Calculated properties

When MgZrNi₂ (010) in Amm2 (8.4 Å film) is calculated with DFT-r2SCAN, the surface energy is 1.74 J/m^2.

We ran r2SCAN+D4 on Ca₂MgO₃ (001) in Immm (4.9 Å film) and found that its surface energy is 1.82 J/m^2.

We ran HSEsol on Au₂Ag₇Ga₂ (010) in C2/m (12.0 Å film) (remark: doubtful: it includes the strain energy of another functional's geometry) and found that its surface energy is 1.24 J/m^2.

When Nb₂W₃Mo₄ (10-10) in P-3m1 (7.7 Å film) is calculated with r2SCAN+SOC, the surface energy is 3.38 J/m^2.

When the (010) surface of Pd4CuSn in C2/m (12.9 Å film) is calculated with AM05 (remark: doubtful: it includes the strain energy of another functional's geometry), the surface energy is 1.70 J/m^2.

When WMo₂Ge₄Si₂ (100) in Fmm2 (9.2 Å film) is calculated with MACE-MPA-0 (machine-learned potential), the surface energy is 1.40 J/m^2.

We ran DFT-PBEsol on the (100) surface of In4GaP4As in I-4m2 (8.2 Å film) and found that its surface energy is 0.66 J/m^2.

We ran DFT-r2SCAN on Ti₂MoCu (110) in P4/mmm (4.5 Å film) and found that its surface energy is 2.10 J/m^2.

We ran r2SCAN+SOC on HgZn₄S₂Te₃ (010) in Cm (6.2 Å film) (remark: doubtful: it includes the strain energy of another functional's geometry) and found that its surface energy is 0.30 J/m^2.

We ran BEEF-vdW on the (100) surface of RbCuCl3 in I4/mcm (10.5 Å film) (remark: doubtful: it includes the strain energy of another functional's geometry) and found that its surface energy is 0.15 J/m^2.

We ran DFT-r2SCAN on In₃Se (11-20) in R-3m (7.8 Å film) and found that its surface energy is 0.35 J/m^2.

When Mg₃Zr₄ (001) in I4/mmm (16.9 Å film) is calculated with DFT-HSE06 (remark: doubtful: it includes the strain energy of another functional's geometry), the surface energy is 0.96 J/m^2.